Simulation summary

GeSi₃ (R3̄m), neutral Si on the Ge site, supercell of 32 atoms by DFT-r2SCAN => mean outward shift of the defect site's first shell of neighbours -0.080 Å, largest shift of a host atom 0.100 Å
Si₄Ge₃C (P4̄3m), neutral Si on the C site, supercell of 32 atoms by DFT-PBE => mean outward shift of the defect site's first shell of neighbours 0.356 Å, largest shift of a host atom 0.356 Å
WNbSi4 (C2/m), neutral W-on-Nb antisite, 36-atom cell by DFT-PBE => mean outward shift of the defect site's first shell of neighbours -0.014 Å, largest shift of a host atom 0.018 Å
Ag₆AlSn (Pmm2), neutral Ag-site vacancy (site 3 of 4), supercell of 32 atoms by DFT-PBE => mean outward shift of the defect site's first shell of neighbours -0.040 Å, largest shift of a host atom 0.130 Å
Si₂CGe (P4̄m2), neutral C-site vacancy, supercell of 32 atoms by DFT-PBE => mean outward shift of the defect site's first shell of neighbours -0.172 Å, largest shift of a host atom 0.309 Å
zinc-blende InSb (F-43m), neutral In vacancy, 32-atom cell by DFT-PBE => mean outward shift of the defect site's first shell of neighbours -0.456 Å, largest shift of a host atom 0.456 Å
NbSnS₄ (P2/m), neutral Sn on the S site (next to 2 Nb and 1 Sn), supercell of 24 atoms by PBE+D3(BJ) => mean outward shift of the defect site's first shell of neighbours 0.200 Å, largest shift of a host atom 0.493 Å
TiSnTe4 (P2/m), neutral Ti vacancy, 24-atom cell by PBE+D3(BJ) => mean outward shift of the defect site's first shell of neighbours 0.039 Å, largest shift of a host atom 0.558 Å
BiSb3SeTe5 (Cm), neutral Sb vacancy (site 3 of 3), 30-atom cell by PBE+D3(BJ) => mean outward shift of the defect site's first shell of neighbours -0.039 Å, largest shift of a host atom 0.125 Å
AlB₅N₃P₃ (Cm), neutral B-site vacancy (site 5 of 5), supercell of 36 atoms by PBE+D3(BJ) => mean outward shift of the defect site's first shell of neighbours 0.117 Å, largest shift of a host atom 0.983 Å
NbWMo₂S₈ (Pmm2), neutral S on the Mo site (site 1 of 2), supercell of 24 atoms by PBE+D3(BJ) => mean outward shift of the defect site's first shell of neighbours 0.039 Å, largest shift of a host atom 0.058 Å
WMoSe4 (P-6m2), neutral Mo-on-Se antisite (next to 3 W), 24-atom cell by rev-vdW-DF2 => mean outward shift of the defect site's first shell of neighbours -0.095 Å, largest shift of a host atom 0.095 Å